DFT results

Q: What does GGA-PBEsol give for C diffusion along the Σ13 (431)[-111] symmetric tilt grain boundary in fcc Cu (remark: the same calculation in r2SCAN missed its lab check)?
A: The energy of the substitutional C above the most stable state of C there is 0.00 eV and the energy of the interstitial C above the most stable state of C there is 0.03 eV.